First-principles data

DFT-LDA predicts that SnSiGeO6 (space group P2) (remark: doubtful: the cell and its end members may not have kept one structure) has a ΔE_mix vs. C222 SnSi2O6 and C222 SnGe2O6 of 2.111 meV per atom.